Calculated properties

| Formula | Space group | Case | Theory | Remark | Result |
|---|---|---|---|---|---|
| ScPt3Al2 | P63/mmc | (10-10) surface, 3.7 Å film | DFT-r2SCAN | - | mean NN distance 2.486 Å; slab thickness between the outermost nuclei 2.256 Å; shortest nearest-neighbor distance 2.411 Å |
| cubic In1 Nb1 Ti2 | Fm-3m, cubic | (110) face, 9.2 Å film | DFT-r2SCAN | - | mean NN distance 2.749 Å; slab thickness between the outermost nuclei 7.231 Å; shortest nearest-neighbor distance 2.704 Å |
| tetragonal ordered Hf0.5Zr0.5Si | P4/mmm, tetragonal | (110) face, 13.3 Å film | DFT-r2SCAN | - | mean NN distance 2.653 Å; slab thickness between the outermost nuclei 11.12 Å; shortest nearest-neighbor distance 2.591 Å |
| MnSbSe2Br | Pnma | (001) surface, 12.7 Å film | DFT-HSE06 | not the ground state | mean NN distance 2.604 Å; slab thickness between the outermost nuclei 11.34 Å; shortest nearest-neighbor distance 2.495 Å |
| monoclinic Hg1 K2 Te2 | C2/m, monoclinic | (010) face, 10.6 Å film | DFT-PBEsol | - | mean NN distance 2.951 Å; slab thickness between the outermost nuclei 7.107 Å; shortest nearest-neighbor distance 2.602 Å |
| Co1 Ni2 | - | (001) surface slab, about 12 Å thick ({111} on the underlying cubic axes), with Cu for the outermost Ni | DFT-PBEsol | - | mean NN distance 2.409 Å; thickness between the outermost atoms 10.14 Å; nearest-neighbour separation between a substitutional atom and the host film 2.444 Å |
| tetragonal B2 Co2 Tb1 | I4/mmm, tetragonal | (100) face, 3.5 Å film | DFT-PBEsol | not the ground state | mean NN distance 2.034 Å; slab thickness between the outermost nuclei 2.572 Å; shortest nearest-neighbor distance 1.797 Å |
| Mn3Ge2 | R-3m | (10-11) surface, 12.6 Å film | DFT-PBEsol | doubtful | mean NN distance 2.412 Å; slab thickness between the outermost nuclei 11.78 Å; shortest nearest-neighbor distance 2.312 Å |